DFT results

MgMoF$_6$ [Fm-3m]; SCAN; net magnetic moment μ 0.2 Bohr magnetons per atom
KWOsO$_6$ [P312]; PBEsol (remark: doubtful: two programs disagree under PBEsol); net magnetic moment μ 0.3 Bohr magnetons per atom
Ti$_2$NbVO$_8$ [Pmmm]; BLYP; net magnetic moment μ 0.1 Bohr magnetons per atom
Ca$_2$V$_2$S$_3$O$_3$ [Fmm2]; LDA (remark: not the ground state); net magnetic moment μ 0.2 Bohr magnetons per atom
AuFeClBr$_3$ [P1]; HSE06+D3; net magnetic moment μ 0.0 Bohr magnetons per atom
FeMoS$_4$Cl [P4/nmm]; rVV10; net magnetic moment μ 0.0 Bohr magnetons per atom
GdAgO2 [P63/mmc]; PBEsol+SOC; net magnetic moment μ 1.7 Bohr magnetons per atom
Fe$_5$Al$_3$ [Cmmm], -0.75% strain applied along the [001] axis; HSE06 (remark: doubtful: the cells may be in different spin or electronic states, so their differences needn't come from the stated change); net magnetic moment μ 1.5 Bohr magnetons per atom
BaMnSb$_2$O$_8$ [C2/m], spiral order, spins rotating in 120° steps; HSE06; net magnetic moment μ 0.0 Bohr magnetons per atom
cubic perovskite TlNiF$_3$, +1% (110) biaxial strain; PBEsol; net magnetic moment μ 0.0 Bohr magnetons per atom [experiment: unstrained TlNiF3 (6H, P63/mmc): saturation moment per atom = 0.084 μB (77 K)]
HfVSe$_4$ [P2$_1$/m], FM spin arrangement; rev-vdW-DF2; net magnetic moment μ 0.2 Bohr magnetons per atom
Mn3Ir4Ga [Pmmm]; HSE06; net magnetic moment μ 1.4 Bohr magnetons per atom
Gd$_3$InO [Pm-3m]; PBEsol+SOC; net magnetic moment μ 4.2 Bohr magnetons per atom
UPt$_2$In [I4/mmm], +3% (001) biaxial strain; LDA (VWN); net magnetic moment μ 0.0 Bohr magnetons per atom
MgPt$_2$Ni [P4/mmm], FM spin arrangement; HSEsol; net magnetic moment μ 0.4 Bohr magnetons per atom
LaSm$_3$N$_4$ [Pm-3m], -3.6% strain applied along the [110] axis; PBEsol; net magnetic moment μ 1.9 Bohr magnetons per atom
BaSrFe$_2$O$_6$ [P4/mmm], parallel spin configuration; WC; net magnetic moment μ 0.7 Bohr magnetons per atom
UPdSb$_2$ [P4/nmm]; LDA (remark: not the ground state); net magnetic moment μ 0.4 Bohr magnetons per atom
PtCoCu$_6$ [P4/mmm], +2.4% (001) biaxial strain; LDA; net magnetic moment μ 0.2 Bohr magnetons per atom
Sc$_2$V$_2$O$_7$ [C2/m], ferromagnetic (110) sheets with alternating magnetization; r2SCAN; net magnetic moment μ 0.0 Bohr magnetons per atom
FeCr$_2$S$_4$ [Fd-3m]; PBEsol (remark: not the ground state); net magnetic moment μ 1.2 Bohr magnetons per atom [experiment: saturation moment per atom = 0.214 μB (spinel)]
Pb$_2$RuTaO$_6$ [P4/mmm], +2% (110) biaxial strain; HSE06; net magnetic moment μ 0.1 Bohr magnetons per atom
RuRhCo$_6$ [Pmm2], +2% (001) biaxial strain; PBEsol; net magnetic moment μ 1.1 Bohr magnetons per atom
TiCoPtAl [F-43m], +2.4% strain applied along the [001] axis; r2SCAN+rVV10; net magnetic moment μ 0.5 Bohr magnetons per atom